First-principles data

crystal & space group & case & method & remark & result \\
\hline
monoclinic hafnium oxide & P2$_{1}$/c, No. 14 & nearest-neighbor $\mathrm{O_{i}}$–$\mathrm{Zr_{Hf}}$ pair, charge -1, spin 1/2, about C1 symmetry, nucleus: O with 1 O at 2.03 Å and 3 Hf at 2.08 to 2.20 Å, 2.03 Å from the atom with the most spin & HSE06 & this charge is never the stable one & ¹⁷O Fermi contact term -53.5 MHz; ¹⁷O dipolar hyperfine coupling T (A∥ = a$_{iso}$ + 2T) -65.0 MHz; C$_{Q}$(¹⁷O) -4.12 MHz; EFG asymmetry parameter η 0.36; atomic spin population (Voronoi partitioning) 0.383 electrons; spin-up minus spin-down s occupation in the atom's PAW sphere 0.009 electrons \\
alpha-alumina & R$\bar{3}$c, No. 167 & $\mathrm{Sc_{Al}}$, charge -1, spin 1/2, about C1 symmetry, nucleus: O with 3 Al at 1.81 to 1.95 Å and 1 Sc at 2.19 Å, 2.19 Å from the atom with the most spin, the 3rd highest in isotropic coupling's size of 3 such & DD-PBE0 on HSE06 geometries & - & ¹⁷O Fermi contact term -4.64 MHz; ¹⁷O dipolar hyperfine coupling T (A∥ = a$_{iso}$ + 2T) -1.47 MHz; C$_{Q}$(¹⁷O) 2.97 MHz; atomic spin population (Voronoi partitioning) 0.018 electrons \\